Simulation summary

At the PBEsol level, tetragonal VPd$_{2}$Pt$_{2}$ (space group P4/n, #85) (2/2 superlattice) shows a mean atomic volume of 14.4 Å³ per atom.